Calculated properties

crystal	system	functional	²³Na nuclear quadrupole coupling constant [MHz]	nuclear quadrupole coupling asymmetry η	N↑ − N↓ in the atom's Voronoi cell [electrons]	spin-up minus spin-down s occupation in the atom's PAW sphere [electrons]	N_p↑ − N_p↓ in the atom's PAW sphere [electrons]
B4 zinc oxide	substitutional Na on the Zn site paired with substitutional N on the O site, charge +2, spin 1, about C1 symmetry, nucleus: Na with 3 O at 2.13 to 2.21 Å and 1 N at 2.77 Å, part of the defect, 2.77 Å from the atom with the most spin	DFT-HSE06	-6.59	0.47	0.006	0.001	0.001